According to r²SCAN ΔSCF on r²SCAN+rVV10 geometries, a surface Zr atom (bonded to 6 O, and to O of the adsorbate; 1.4 Å below the adsorbate-free surface's top heavy atom) beside adsorbed atomic O on bare monoclinic ZrO2(-111) (coverage 0.75 per nm²) (remark: its lab check passed, but had no case like this; its calibration, in a metal, may not carry over; less sure for a transition metal in a compound) has a Zr 3d5/2 BE (vs. E_vac of the adsorbate-free surface, one-point calibration to experiment) of 186.96 eV.